Simulation summary

GGA-PBEsol gives HfAuIn (F$\bar{4}$3m) (remark: doubtful) a static relative permittivity of 25.